We ran HSE06 on KCu3Se2 [#164] and found that its computed band gap E_g is 2.47 eV. When Au7Rh [Fm-3m] (on the lattice of Ir7Rh) is calculated with MS2, the average DOS within approximately ±0.2 eV of the Fermi level is 0.445 states/eV per atom. When ZrNi2P2 [#139] ((100) in-plane biaxial strain of -1%) is calculated with CHGNet 0.3.0 (machine-learned potential), the volume is 13.1 Å^3/atom. When Li3ClI2 [#44] is calculated with HSE06, the computed band gap E_g is 5.18 eV. We ran PBEsol on RbRhSe2 [#166] (remark: without LO-TO splitting) and found that its highest phonon wavenumber at q = 0 (without LO–TO splitting) is 234 cm^-1. When BiSbSeTe2 [P2/m] (+1.5% uniaxial strain along [010], other dimensions held) is calculated with HSE12, the computed band gap E_g is 0.63 eV. We ran AM05 on Zr2C [#166] and found that its computed band gap E_g is 0.00 eV. We ran AM05 on InGa2Al2P5 [#44] and found that its volume is 21.3 Å^3/atom. When BaZrSe3 [#65] (at the lattice parameters of BaZrS3) is calculated with rev-vdW-DF2, the computed band gap E_g is 0.00 eV. We ran PBEsol on Ag2CdSiSe2Te2 [#42] and found that its volume is 27.7 Å^3/atom. We ran r2SCAN+D3(BJ) on CN2OS2 [#19] (under 2 GPa) (remark: without LO-TO splitting) and found that its highest phonon wavenumber at q = 0 (without LO–TO splitting) is 2224 cm^-1. When In2Te [#12] (-4.5% equibiaxial strain in (001), other strain components zero) is calculated with PBEsol (remark: without LO-TO splitting), the highest phonon wavenumber at q = 0 (without LO–TO splitting) is 149 cm^-1. When KBaSrLa3Ca6 [#107] is calculated with HISS, the average DOS within approximately ±0.4 eV of the Fermi level is 1.099 states/eV per atom and the enthalpy of mixing ΔH_mix from the I4mm end members Ba2SrLa3Ca6 and K2SrLa3Ca6 is 13.53 meV per atom. When InGa5AlP7 [R3m] is calculated with LDA, the computed E_g (direct) is 1.065 eV. When LaPt2Ga [#166] is calculated with vdW-DF2, the formation energy from the elements is -1.05 eV atom⁻¹. We ran r2SCAN on Be2SnGeAs4 [#82] (+2% equibiaxial strain in (001), other strain components zero) and found that its ΔE vs. the undeformed cell is 8.550 meV per atom and its direction-averaged in-plane stress σ_ip (positive for tension) is 3.116 GPa. We ran PET-OMat-S (machine-learned potential) on Ti4NbVSi4 [P4/m] and found that its formation energy from the elements is -0.73 eV atom⁻¹. When Ca3AsClBr2 [#123] is calculated with SevenNet-0 (machine-learned potential), the formation energy from the elements is -1.94 eV atom⁻¹. We ran r2SCAN on LaLuAg2Cu2Zn6 [#44] and found that its lowest q = 0 optical phonon frequency ν_opt (minus sign if imaginary) is 53.16 cm^-1. When TaNbCo2Si2 [#115] ((001) in-plane biaxial strain of -1.5%) is calculated with r2SCAN+rVV10, the ΔE vs. the undeformed cell is 8.847 meV per atom and the direction-averaged in-plane stress σ_ip (positive for tension) is -6.540 GPa. When AlIn3P2AsSb [#1] is calculated with HSE06, the computed band gap E_g is 1.20 eV. When BaSrPt2Ga2 [#164] is calculated with SCAN+rVV10, the volume is 24.6 Å^3/atom. We ran PBEsol on LiTa3O8 [#8] and found that its bulk modulus is 129 GPa. When Au4H4SeS3 [#8] ((100) in-plane biaxial strain of -1.6%) is calculated with r2SCAN+D3(BJ), the lowest q = 0 optical phonon frequency ν_opt (minus sign if imaginary) is 34.54 cm^-1. When CaRhSn3 [#107] is calculated with optB88-vdW, the average DOS within approximately ±0.2 eV of the Fermi level is 0.392 states/eV per atom. We ran r2SCAN on Cs2ZrBrCl5 [#8] and found that its mass density is 3.500 g/cc, its avg. NN distance r_NN is 2.763 Å, its length of lattice vector a is 12.86 Å, its length of lattice vector b is 7.397 Å, its c-axis lattice parameter is 6.126 Å and its lattice angle β of the conventional cell is 90.62 °. We ran PBEsol on BaSrLa2Pt8 [Immm] and found that its bulk modulus is 99 GPa. We ran PBEsol on Ag2SnSTe2 [#156] and found that its volume is 23.3 Å^3/atom. When Hf3Cu2 [#139] (under 4 GPa) is calculated with r2SCAN+rVV10, the volume is 17.1 Å^3/atom. When NaO3 [#4] (uniaxially strained by -0.5% along [001]) is calculated with vdW-DF-C09, the average DOS within approximately ±0.2 eV of the Fermi level is 1.130 states/eV per atom, the ΔE vs. the undeformed cell is -0.015 meV per atom and the uniaxial stress (+ tensile, − compressive) is -0.031 GPa. When KAg2Cu3P2 [R-3m] is calculated with r2SCAN, the mass density is 5.568 g/cc, the avg. NN distance r_NN is 2.559 Å, the length of lattice vector a is 4.880 Å, the c-axis lattice parameter is 22.01 Å and the average distance from the Ag site to its 14 nearest neighbors is 3.090 Å. We ran r2SCAN on Rb2SrSnS4 [#121] (at the lattice parameters of K2SrSnS4) and found that its avg. NN distance r_NN is 2.674 Å and its average distance from the Rb site to its 14 nearest neighbors is 3.560 Å.